Simulation summary

Compound	Space group	Theory	Remark	Formation energy [eV/atom]
Sr₂ZrPbO₆	Amm2	MACE-MPA-0+D3(BJ) (machine-learned potential)	-	-2.65
AgCu5Sb2	Amm2	RPBE	doubtful: it includes the strain energy of another functional's geometry	0.09
LaRu₃As₂	P6/mmm	DFT-LDA	doubtful: it includes the strain energy of another functional's geometry	-0.48
Ca3Zr3In2N2	P-4m2	GGA-PBEsol	-	-0.83